crystal & case & method & remark & nuclear quadrupole interaction constant C_Q(¹¹⁵In) [MHz] \\
\hline
InGaZnO$_4$ in the amorphous state & In atom (bonded to 4 O and 1 H; to 5 O without the defect; 2.00 Å from the defect) at an O vacancy holding one H (charge +1; as H on metal; the missing O was bonded to 3 In and 1 Zn; nearest metals Zn at 1.8 Å, In at 2.1 Å, In at 2.4 Å, In at 2.5 Å and Ga at 3.6 Å) & HSE06 on r2SCAN geometries & such values missed their lab check, which had only other elements; a learned potential made the glass; the sign means little, as η is near 1 & -267 \\
amorphous In-Ga-Zn-O (In:Ga:Zn = 10:1:1) & In atom (bonded to 5 O at 2.04 to 2.38 Å), sample 4, generated by quenching, no defect introduced & LAK on r2SCAN geometries & such values missed their lab check, which had only other elements; a learned potential made the glass & -307 \\